LaMn2B2 (I4/mmm) | DFT-PBE | max. atomic moment: 1.47 μB | magnetization: 0.50 T | unsigned degree of spin polarisation at EF: 14 % | energetic preference for ferromagnetism over the lowest-lying alternative ordering: 22.5 meV per magnetic atom
Na2PdH3 (Immm) | r²SCANh | ΔEf: -0.32 eV atom⁻¹
CsKBe₂V₂O₈ (P3̄m1) | r²SCAN+rVV10 | bulk modulus B: 48 GPa
MgMn₂SbO₆ (P1) | DFT (r2SCAN) | max. atomic moment: 4.05 μB | magnetization: 0.11 T
SrMnBr₄ (P2/m) | PBEsol+DMFT at 600 K, paramagnetic | largest instantaneous local magnetic moment along one axis from DMFT: 4.88 μB | maximum single-axis long-lived local moment of the paramagnetic phase from DMFT: 4.9 μB | computed energy gap of the paramagnetic state from dynamical mean-field theory: 4.1 eV
CsFeSe₂ (C2/c) | hybrid DFT (HSE06) | net spin moment: 0.00 μ_B/atom
MnScTiO₄ (C2/c), double counting: following, kelvin: 600 | PBEsol+DMFT at 600 K, paramagnetic | computed energy gap of the paramagnetic state from dynamical mean-field theory: 0.7 eV | maximum single-axis long-lived local moment of the paramagnetic phase from DMFT: 4.8 μB | largest instantaneous local magnetic moment along one axis from DMFT: 4.84 μB
Cs₁₈Cu₅O₆Te₆ (P1) | hybrid DFT (HSE06) | Heyd–Scuseria–Ernzerhof (HSE06) energy gap Eg: 0.58 eV